{"formula": "O6Sr3Tc", "sg": "P21/c", "xc": "DFT (r2SCAN)", "site moments (Tc) [μB]": 0.54}
{"formula": "NaClO4·H2O", "sg": "C2/c", "xc": "hybrid DFT (HSE06)", "calculated least direct gap [eV]": 7.59, "calculated band gap with spin-orbit coupling [eV]": 7.57}
{"formula": "Al2CoTa6", "sg": "P-62m", "xc": "DFT (r2SCAN)", "shear modulus [GPa]": 100, "Young's modulus [GPa]": 258, "Poisson ratio": 0.29, "density [g/cm³]": 13.3, "hydrostatic bulk modulus [GPa]": 202, "universal anisotropy index": 0.16}
{"formula": "BrSeSi", "sg": "P2/m", "xc": "r2SCAN+rVV10", "mean electron effective mass [electron masses]": 0.43}
{"formula": "Bi2(SO4)3", "sg": "R-3c", "experiment": "Bi2(SO4)3 (phase not stated): density = 5.08 g/cm³", "xc": "DFT (r2SCAN)", "density [g/cm³]": 3.96}
{"formula": "BBiO12S3", "sg": "C2/c", "xc": "DFT (r2SCAN)", "volume [Å³ per atom]": 13}
{"formula": "AgAu8Ga2", "sg": "C2/m", "xc": "DFT (r2SCAN)", "reflectance (450 nm) [%]": 61, "reflectance (550 nm) [%]": 75, "reflectance (633 nm) [%]": 79, "reflectance (650 nm) [%]": 79}
{"formula": "CoNpRbS3", "sg": "P21/m", "xc": "r2SCAN+rVV10 shifted to the HSE06 gap", "refractive index at long wavelengths": 3.00, "electronic permittivity": 9.00, "refractive index at 589 nm": 2.36, "birefringence at long wavelengths": 1.663, "birefringence at 589 nm": 0.113, "onset of direct absorption at 1 per μm [eV]": 0.89}